Simulation summary

compound & symmetry & case & measured & method & remark & energy of formation [eV/atom] \\
\hline
WSiC2 & No. 156 & P3m1 ordering, 25% unlike pairs & - & rev-vdW-DF2 & doubtful: it includes the strain energy of another functional's geometry & 0.17 \\
ordered GaAs0.5Sb0.5 & No. 156 & - & - & SevenNet-l3i5 (machine-learned potential) & - & -0.20 \\
AlBNAs & Cm & - & - & rev-vdW-DF2 & - & -0.35 \\
lanthanum tantalate & No. 115 & - & - & r2SCAN meta-GGA & doubtful: it includes the strain energy of another functional's geometry & -3.20 \\
PZT 50/50 & No. 123 & - & - & r2SCAN meta-GGA & doubtful: it includes the strain energy of another functional's geometry & -2.63 \\
YSc3Al2N6 & No. 8 & - & - & PET-MAD-S 1.6 (machine-learned potential) & - & -1.77 \\
TiMoNi2Si4 & No. 10 & - & - & MACE-MPA-0 (machine-learned potential) & - & -0.42 \\
Mo2Se3Te & P3m1 & - & - & DFT-LDA & doubtful: it includes the strain energy of another functional's geometry & -0.60 \\
MoGa2B2 & No. 44 & - & - & DFT (PBEsol) & - & 0.11 \\
Mn2SeTe & R3m & spins ferromagnetic & - & DFT (PBE) & doubtful: it includes the strain energy of another functional's geometry & -0.18 \\
Sr2CrSnO6 & No. 225 & - & - & r2SCAN meta-GGA & - & -2.54 \\
ordered In0.5Ga0.5S & No. 187 & - & - & PET-OMAD-S+D3(BJ) (machine-learned potential) & - & -0.64 \\
NbMo & No. 10 & - & - & PET-OMat-S (machine-learned potential) & - & -0.05 \\
Sr2ZrTiO6 & Amm2 & - & - & r2SCAN+rVV10 & doubtful: it includes the strain energy of another functional's geometry & -3.58 \\
γ-Ca2SiO4 & Pnma & - & formation enthalpy -2315.2 kJ/mol (γ (olivine), 298 K) & r2SCAN meta-GGA & - & -3.35 \\
TaFe6In6 & No. 191 & - & - & DFT (PBE) & - & 0.19 \\